Computed values

NbCr4Ga (space group F-43m) by r2SCAN+rVV10 => D(E) averaged from about 0.4 eV below to about 0.4 eV above EF 0.568 states/eV per atom
Na2CdSTe (space group P3m1) by PBEsol => incompressibility 28 GPa
CaPd4P2 (space group P4_2/mnm), (001) slab, 3.7 Å slab by PBEsol => surface energy σ 1.35 J m⁻²
L12 TaRh3 (space group Pm-3m), (111) surface, 6.7 Å film by optPBE-vdW (remark: doubtful: it includes the strain energy of another functional's geometry) => surface energy σ 2.54 J m⁻²
IrCo2Al (space group P4/mmm), (110) surface, 9.2 Å film by HSE06 => magnetization M 1.08 μB/atom
Co2CuNiP2 (space group P-4m2) by PBEsol+DMFT => largest lasting magnetic moment of any d shell in the paramagnetic regime 0.109 μ_B, largest instantaneous d-electron local moment 1.381 μ_B, mass enhancement factor 1.278
Y2Ni2Sn (space group P2/m) by r2SCAN => D(E) averaged from about 0.4 eV below to about 0.4 eV above EF 0.652 states/eV per atom
ScSbTe (space group I4/mmm), (100) slab, 4.1 Å slab by HSE06 => computed bandgap 1.30 eV
Pd6AgGa2 (space group Fmmm) by vdW-DF-cx (remark: doubtful: it includes the strain energy of another functional's geometry) => enthalpy of formation -0.39 eV/atom
ilmenite-type sodium manganese trichloride, neutral sodium-site vacancy (V_{Na}), 30-site supercell by AM05 => computed largest eigenvalue gap in the neighborhood of the Fermi level 1.676 eV, computed E_LUMO − E_HOMO 0.000 eV
Rb2MgMnF6 (space group Fm-3m), indium replacing magnesium (In_{Mg}), 1/4 substitution by r2SCAN+rVV10 (remark: doubtful: the run may have ended in a false, metastable or unconverged electronic or spin state) => energy of substitution 5.92 eV
CoNi2Cu3Al6 (space group Cmmm), cadmium replacing aluminum (Cd_{Al}) (8-fold site), doped with 4.17% cadmium by HSE06 => D(E) averaged from about 0.4 eV below to about 0.4 eV above EF 0.212 states/eV per atom, spin polarization near the Fermi level -7.94 %, M_tot per cell 4.262 μ_B, maximum spin magnetic moment on a single atom 1.368 μ_B